First-principles data

Calculations on ordered Hg0.75Cd0.25S0.5Se0.5 (Cmm2) (with the lattice vectors of Hg3PbS2Se2) with HSE06 (remark: doubtful: it relaxed to a cell whose proportions differ from the given one's by over 8%) yield a calculated direct gap Eg,dir of 0.400 eV.
With PBEsol, we obtain for ZnV3 (Pm-3m) (↑↓↑↓ spin stacking of (111) planes) a D(E) averaged from about 0.4 eV below to about 0.4 eV above EF of 1.269 states/eV per atom, a largest single-site spin moment (m_max) of 0.000 μ_B and an energy relative to the ferromagnetically initialized configuration of 0.99 meV per V atom.